1. ScAl (Pm-3m, No. 221), dissolved V, rich limits set by the pure elements or spontaneous vacancies, ignoring other compounds: RPBE on r²SCAN geometries (remark: the same calculation in r2SCAN missed its lab check; this route is in doubt) equilibrium activation energy of diffusion by Sc vacancies, from its most stable site (Sc-rich) 3.76 eV, equilibrium activation energy of diffusion by Al vacancies, from its most stable site (Sc-rich) 2.98 eV, equilibrium activation energy of diffusion by Sc vacancies, from its most stable site (Al-rich) 1.34 eV, equilibrium activation energy of diffusion by Al vacancies, from its most stable site (Al-rich) 4.02 eV